Within r2SCAN+rVV10, the (100) surface plane of HgCdO2 (space group C2/m) is found to have a surface energy of 0.7 J/m².
Within PySCF (B3LYP, small basis), HF with HCO₂H additive (280 °C, 15000 Pa) (remark: the pressure is the additive's, beside 1,000 Pa of HF) is found to have a helper's share of the nitride's rate of 0.76, a helper's saddle energy on oxide of 0.09 eV, a log10 of the nitride's etch rate in nm/min of -1.24 and a log10 of the selectivity for nitride of 2.23.